DFT results

Crystal  Case  Method  Remark  Change in defect formation energy at -2% biaxial strain in the (001) plane, most favorable orientation, charge state 0 [meV]  Change in defect formation energy at +2% biaxial strain in the (001) plane, most favorable orientation, charge state 0 [meV]  Change in defect formation energy at +1% strain under uniaxial stress along [110] for charge state 0, most favorable orientation [meV]
zinc-blende Si0.5Ge0.5  vanadium interstitial, chemically ordered alloy, most stable configuration at every charge state  HSE  the spin is unsure; a charge isn't stable at this strain; not checked against measurements  21  -73  -25